Computed values

ordered Hf₀.₅Zr₀.₅O₂ in Pc, monoclinic, N_O-Al_Zr pair, polar orthorhombic phase, Hf and Zr in alternate (001) planes, charge -1, spin 1/2, on the O site with 1 Hf and 2 Zr at a mean 2.11 Å, about C1 symmetry, nucleus: Zr with 6 O at 2.02 to 2.35 Å and 1 N at 2.25 Å, 2.25 Å from the atom with the most spin; DD-PBE0 on HSE06 geometries (remark: the isotropic part is numerically unsure by about 3 MHz; the isotropic part lacks core polarization); isotropic ⁹¹Zr hyperfine coupling a 10.1 MHz
m-zirconium oxide, N_O-F_O pair, charge +1, spin 1/2, on the O site with 3 Zr at a mean 2.09 Å and the O site with 3 Zr at a mean 2.09 Å, about C1 symmetry, nucleus: Zr with 6 O at 2.06 to 2.30 Å and 1 N at 2.15 Å, 2.15 Å from the atom with the most spin; DD-PBE0 on HSE06 geometries (remark: this charge is never the stable one; the isotropic part is numerically unsure by about 3 MHz; the isotropic part lacks core polarization); isotropic ⁹¹Zr hyperfine coupling a 13.2 MHz